trigonal Zn6AuCa2 (P-3m1) / r2SCAN / bare plasma frequency ωpl: 5.24 eV / vF,rms: 6.29 ×10⁵ m/s / figure of merit ρ0λ: 12.7 ×10⁻¹⁶ Ω m² / lowest free-carrier plasma energy: 4.84 eV / maximum plasma frequency: 5.42 eV / electrical resistivity times electron mean free path (ρ·λ) for transport along the best axis: 12.0 ×10⁻¹⁶ Ω m²